crystal  space group  case  method  density of states within about 0.4 eV of the Fermi level [states/eV per atom]
trigonal CHfN2Ti2  P-3m1  W_Hf defect, 1 in 4  vdW-DF  0.327
ZrTiC2  R-3m  W substituting for Ti, 25% W  MS2  0.240
hexagonal HfS2Te2W  P-6m2  Te_S^0 defect, 24-atom cell  DFT-PBE  0.427
cubic ordered Ta0.875Nb0.125  Im-3m  Sc_Ta defect (next to 8 Ta), 1 in 28  DFT-r2SCAN  1.259